Calculated properties

Tl3NbSe4 (I-43m), (111) surface, top layer Se, then Se, from the bulk band edges by r2SCAN+rVV10 → ionization potential 6.1 eV
BeS (beryllium sulfide) (P42/mnm), (001) surface, top layer BeS, then BeS, from the bulk band edges by hybrid DFT (HSE06) → ionization potential 6.9 eV